Computed values

At the r2SCAN on HSE06 geometries level, a defect pair of a B vacancy and a N-on-B antisite in h-boron nitride (P6_3/mmc) (at the measured lattice, charge 0, spin 1/2, about Cs symmetry, nucleus: B with 3 N at 1.39 to 1.49 Å, 1.39 Å from the atom with the most spin) shows a ¹¹B quadrupolar coupling constant C_Q of 3.41 MHz and a site spin magnetisation (Voronoi-cell integration) of 0.011 electrons.